## tetragonal TiCuSb (space group I4/mmm), neutral Cu vacancy, 30 atoms/cell
HSE06 hybrid DFT results
DOS within ~0.4 eV of E<sub>F</sub>: 0.435 states/eV per atom

## cubic Fe<sub>3</sub>Sn (space group Fm-3m), Zn replacing Fe (next to 4 Fe and 4 Sn), 4.17% Zn substitution
MS-PBEl results
DOS within ~0.4 eV of E<sub>F</sub>: 0.767 states/eV per atom
degree of spin polarisation around E<sub>F</sub>: -44.68 %
net spin magnetic moment per cell: 52.42 Bohr magnetons
largest atomic spin magnetic moment: 2.620 Bohr magnetons